Calculated properties

r²SCAN molecular dynamics run on α-cristobalite SiO2(101) with 4.9 single silanols per nm², recoil ejection of H from the surface, kick along the outward normal to the H atom, which has 1 H-O bond to the surface and is outermost, 1.63 nm² cell at 0 K, one trajectory after a recoil of 7.426 eV finished: spin moment inside the atomic spheres of the hydrogen at 1.46 fs = 0.00 μB, spin moment inside the atomic spheres of the hydrogen at 3.12 fs = 0.00 μB, spin moment inside the atomic spheres of the hydrogen at 5.22 fs = 0.19 μB, spin moment inside the atomic spheres of the hydrogen at 9.16 fs = 0.32 μB, spin moment inside the atomic spheres of the hydrogen at 14.97 fs = 0.37 μB
r²SCAN molecular dynamics run on β-Si3N4(0001) with 6.0 Cl and 6.0 NH per nm², recoil ejection of H from the surface, single trajectory, H bonded to 1 surface N atom and 1.01 Å lower than the highest atom, given 5.4 eV of kinetic energy along the outward normal, 1.50 nm² supercell, T = 0 K finished: spin moment inside the atomic spheres of the hydrogen at 43.84 fs = 0.38 μB
r²SCAN molecular dynamics run on Si(100)-(2×1), with one NH2 and one H on each dimer, and every NH2 on the same side of the row, recoil ejection of H from the surface, single recoil event of 5.447 eV, outermost H knocked outward at 0° to the surface normal, 1 H-N bond to the substrate, 1.18 nm² supercell at 0 K finished: spin moment inside the atomic spheres of the hydrogen at 1.76 fs = 0.00 μB, spin moment inside the atomic spheres of the hydrogen at 4.1 fs = 0.00 μB, spin moment inside the atomic spheres of the hydrogen at 8.45 fs = 0.33 μB, spin moment inside the atomic spheres of the hydrogen at 14.72 fs = 0.37 μB, spin moment inside the atomic spheres of the hydrogen at 21.06 fs = 0.38 μB